Calculated properties

Crystal, Case, Functional, Remark, Difference between the numbers of majority- and minority-spin electrons at 0.8 Å, Difference between the numbers of majority- and minority-spin electrons at 0.9 Å, Difference between the numbers of majority- and minority-spin electrons at 1 Å, Difference between the numbers of majority- and minority-spin electrons at 1.1 Å, Difference between the numbers of majority- and minority-spin electrons at 1.8 Å, Difference between the numbers of majority- and minority-spin electrons at 2 Å
two-atom system of uncharged Ru and W in free space, "spin treatment: unrestricted, state: lowest found", scalar-relativistic Hartree-Fock, unlike r2SCAN's, 4, 4, 4, 4, 0.00, 0.00